PBE predicts that MnPt2Al (Fm-3m) has a heat of formation of -0.69 eV per atom.